Computed values

[r2SCAN meta-GGA] tetragonal WRbAs₂F [#123]: volume per atom = 21.6 Å3/atom
[rSCAN] WPdGe [P-62m]: volume per atom = 15.0 Å3/atom
[GGA-PBE] cubic IrMgBa₂O₆ [#225]: volume per atom = 13.6 Å3/atom
[PET-OMat-S (machine-learned potential)] rhombohedral CoNiSi₄ [#166]: volume per atom = 13.0 Å3/atom